Computed values

Formula, Space group, System, Functional, Remark, Result
diamond-cubic Ge, Fd-3m, "Cu on Ge's site, net spin 1 μB at charge 0 and 2 μB at charge -1", HSE06, the spin is unsure; such values missed their lab check, "structural relaxation energy of the q = 0 state from the atomic positions of the q = -1 state 0.04 eV; Huang–Rhys factor in charge state 0, starting from the geometry of charge state -1 4.8; accepting-mode phonon energy ħΩ for charge state 0, along the 0/-1 configuration coordinate 8 meV; structural relaxation energy of the q = -1 state from the atomic positions of the q = 0 state 0.05 eV; Huang–Rhys factor in charge state -1, starting from the geometry of charge state 0 8.5; accepting-mode phonon energy ħΩ for charge state -1, along the 0/-1 configuration coordinate 5 meV"
InGaZnO4, P2/m, "vacancy of In, with its cations ordered, on the In site with 6 O neighbours at a mean 2.19 Å, net spin 1 μB at charge 0 and 2 μB at charge -1, in a metastable form at charge 0", HISS, may be a broken-symmetry spin state; one charge is never the lowest (negative U); such values missed their lab check, "structural relaxation energy of the q = 0 state from the atomic positions of the q = -1 state 1.42 eV; Huang–Rhys factor in charge state 0, starting from the geometry of charge state -1 47; accepting-mode phonon energy ħΩ for charge state 0, along the 0/-1 configuration coordinate 27 meV; structural relaxation energy of the q = -1 state from the atomic positions of the q = 0 state 1.52 eV; Huang–Rhys factor in charge state -1, starting from the geometry of charge state 0 44; accepting-mode phonon energy ħΩ for charge state -1, along the 0/-1 configuration coordinate 31 meV"
beta-Si3N4, P6_3/m, "As substitutional on N, at the N site with 3 Si neighbors (average distance 1.74 Å), spin moment 0 μB in the 0 charge state and 1 μB in the -1 charge state", r2SCAN, one charge is never the lowest (negative U); from an extrapolated curve; such values missed their lab check, "structural relaxation energy of the q = -1 state from the atomic positions of the q = 0 state 1.52 eV; Huang–Rhys factor in charge state -1, starting from the geometry of charge state 0 31"
Si, -, "substitutional Pt, total magnetization (μB): 1 for q = +1, 0 for q = 0", DD-r2SCAN, the spin is unsure; such values missed their lab check, "structural relaxation energy of the q = +1 state from the atomic positions of the q = 0 state 0.14 eV; Huang–Rhys factor in charge state +1, starting from the geometry of charge state 0 11; accepting-mode phonon energy ħΩ for charge state +1, along the +1/0 configuration coordinate 13 meV; structural relaxation energy of the q = 0 state from the atomic positions of the q = +1 state 0.17 eV; Huang–Rhys factor in charge state 0, starting from the geometry of charge state +1 8.8; accepting-mode phonon energy ħΩ for charge state 0, along the +1/0 configuration coordinate 19 meV"
monoclinic HfO2, P21/c, "Rh on Hf's site, net spin 1 μB at charge -4 and 0 μB at charge -5", HISS, one charge is never the lowest (negative U); such values missed their lab check, "structural relaxation energy of the q = -4 state from the atomic positions of the q = -5 state 1.16 eV; Huang–Rhys factor in charge state -4, starting from the geometry of charge state -5 43; accepting-mode phonon energy ħΩ for charge state -4, along the -4/-5 configuration coordinate 22 meV; structural relaxation energy of the q = -5 state from the atomic positions of the q = -4 state 1.36 eV; Huang–Rhys factor in charge state -5, starting from the geometry of charge state -4 54; accepting-mode phonon energy ħΩ for charge state -5, along the -4/-5 configuration coordinate 21 meV"
GaN, -, "vacancy on the Ga sublattice neighboring interstitial H, total magnetization (μB): 1 for q = -1, 0 for q = -2", r2SCAN, such values missed their lab check, "structural relaxation energy of the q = -1 state from the atomic positions of the q = -2 state 0.34 eV; Huang–Rhys factor in charge state -1, starting from the geometry of charge state -2 7.8; accepting-mode phonon energy ħΩ for charge state -1, along the -1/-2 configuration coordinate 31 meV; structural relaxation energy of the q = -2 state from the atomic positions of the q = -1 state 0.50 eV; Huang–Rhys factor in charge state -2, starting from the geometry of charge state -1 11; accepting-mode phonon energy ħΩ for charge state -2, along the -1/-2 configuration coordinate 38 meV"
4H-SiC, -, "F substitutional on C, quasi-cubic (k) C site, total magnetic moment 1 μB for q = 0 and 0 μB for q = -1, metastable configuration for q = -1", HISS, such values missed their lab check, "structural relaxation energy of the q = 0 state from the atomic positions of the q = -1 state 0.62 eV; Huang–Rhys factor in charge state 0, starting from the geometry of charge state -1 12; accepting-mode phonon energy ħΩ for charge state 0, along the 0/-1 configuration coordinate 48 meV; structural relaxation energy of the q = -1 state from the atomic positions of the q = 0 state 0.43 eV; Huang–Rhys factor in charge state -1, starting from the geometry of charge state 0 7.3; accepting-mode phonon energy ħΩ for charge state -1, along the 0/-1 configuration coordinate 52 meV"
alpha-quartz SiO2, P3_221, "Ga substitutional on Si neighboring interstitial H, total magnetic moment 1 μB for q = -1 and 0 μB for q = -2, metastable configuration at q = -2", HISS, it has rearranged away from the named sites; one charge is never the lowest (negative U); the pair isn't bound at some charges; such values missed their lab check, "structural relaxation energy of the q = -1 state from the atomic positions of the q = -2 state 2.50 eV; Huang–Rhys factor in charge state -1, starting from the geometry of charge state -2 110; accepting-mode phonon energy ħΩ for charge state -1, along the -1/-2 configuration coordinate 21 meV; structural relaxation energy of the q = -2 state from the atomic positions of the q = -1 state 2.10 eV; Huang–Rhys factor in charge state -2, starting from the geometry of charge state -1 64; accepting-mode phonon energy ħΩ for charge state -2, along the -1/-2 configuration coordinate 29 meV"
monoclinic ZrO2, -, "Ge substitutional on Zr, total magnetization (μB): 0 for q = 0, 1 for q = -1", HISS, one charge is never the lowest (negative U); such values missed their lab check, "structural relaxation energy of the q = 0 state from the atomic positions of the q = -1 state 2.18 eV; Huang–Rhys factor in charge state 0, starting from the geometry of charge state -1 47; accepting-mode phonon energy ħΩ for charge state 0, along the 0/-1 configuration coordinate 44 meV; accepting-mode phonon energy ħΩ for charge state -1, along the 0/-1 configuration coordinate 30 meV"
HfZrO4, Pc, "Mn on Hf's site, net spin 3 μB at charge 0 and 4 μB at charge -1", r2SCAN, such values missed their lab check, "structural relaxation energy of the q = 0 state from the atomic positions of the q = -1 state 1.20 eV; Huang–Rhys factor in charge state 0, starting from the geometry of charge state -1 27; accepting-mode phonon energy ħΩ for charge state 0, along the 0/-1 configuration coordinate 38 meV; structural relaxation energy of the q = -1 state from the atomic positions of the q = 0 state 1.42 eV; Huang–Rhys factor in charge state -1, starting from the geometry of charge state 0 39; accepting-mode phonon energy ħΩ for charge state -1, along the 0/-1 configuration coordinate 32 meV"
corundum (Al2O3), -, "Cd substitutional on Al, total magnetization (μB): 1 for q = 0, 0 for q = -1", r2SCAN, such values missed their lab check, "structural relaxation energy of the q = 0 state from the atomic positions of the q = -1 state 0.69 eV; Huang–Rhys factor in charge state 0, starting from the geometry of charge state -1 12; accepting-mode phonon energy ħΩ for charge state 0, along the 0/-1 configuration coordinate 33 meV; structural relaxation energy of the q = -1 state from the atomic positions of the q = 0 state 0.81 eV; Huang–Rhys factor in charge state -1, starting from the geometry of charge state 0 15; accepting-mode phonon energy ħΩ for charge state -1, along the 0/-1 configuration coordinate 36 meV"
β-Ga2O3, C2/m, "Tc substitutional on Ga, at the Ga site with 6 O neighbors (average distance 2.00 Å), spin moment 3 μB in the +1 charge state and 2 μB in the 0 charge state", r2SCAN, such values missed their lab check, "structural relaxation energy of the q = +1 state from the atomic positions of the q = 0 state 0.78 eV; Huang–Rhys factor in charge state +1, starting from the geometry of charge state 0 14; accepting-mode phonon energy ħΩ for charge state +1, along the +1/0 configuration coordinate 48 meV; accepting-mode phonon energy ħΩ for charge state 0, along the +1/0 configuration coordinate 46 meV"